DFT results

According to r2SCAN+D3(BJ), ordered MoS1.75Se0.25 (space group Cm, monoclinic) (+1% uniaxial strain along [010]) has a unit-cell parameter a of 25.42 Å, a lattice parameter b of 3.217 Å, a c of 5.500 Å, a density of 5.197 g/cc, a mean nearest-neighbour (NN) spacing of 2.407 Å and a minimum first-shell coordination distance d_min of S of 2.389 Å. According to PET-OMat-S (machine-learned potential), Ta2NbN3 (space group Imm2, orthorhombic) (+1.2% uniaxial strain along [001]) has a ΔE vs. the undeformed cell of 2.881 meV atom⁻¹ and a uniaxial stress (tension positive) of 6.698 GPa. At the LDA level, In2GaSb3 (space group P3m1, trigonal) (+2% biaxial strain in the (0001) plane) (remark: doubtful) shows a DOS within ~0.2 eV of E_F of 0.041 states/eV per atom. At the PBEsol level, CrFeRh2 (space group Pmmm) (remark: doubtful) shows a unit-cell parameter a of 2.641 Å, a lattice parameter b of 3.590 Å, a c of 5.311 Å, a density of 10.34 g/cc and a mean nearest-neighbour (NN) spacing of 2.592 Å. At the PET-OMat-S (machine-learned potential) level, ordered NiSi0.25Ge0.75 (space group Pm, monoclinic) (+2% uniaxial strain along [001]) shows a ΔE vs. the undeformed cell of 1.637 meV atom⁻¹ and a uniaxial stress (tension positive) of 1.935 GPa. At the rev-vdW-DF2 level, SnSiMoO6 (space group R3, rhombohedral) shows a DOS within ~0.2 eV of E_F of 0.357 states/eV per atom, a spin polarisation of the electronic states near the Fermi level of 100 % and a maximum spin magnetic moment on a single atom of 1.632 Bohr magnetons. According to PBEsol, Pt3ZnO6 (space group Cmmm, orthorhombic) (+1% uniaxial strain along [100]) has a calculated band-gap energy of 0.32 eV. According to PBE+U, RbVF5 (space group Pmc21, orthorhombic) has an atomic volume of 17.1 Å3/atom.